Calculated properties

compound  space group  functional  result
AgHg2I5  P1  PBEsol  mean clamped-ion dielectric constant 5.559; orientationally averaged refractive index in the long-wavelength limit 2.358
Hf3SnO8  I-42m  PBEsol  mean clamped-ion dielectric constant 5.154; orientationally averaged refractive index in the long-wavelength limit 2.270; signed birefringence (n_ε − n_ω) -0.100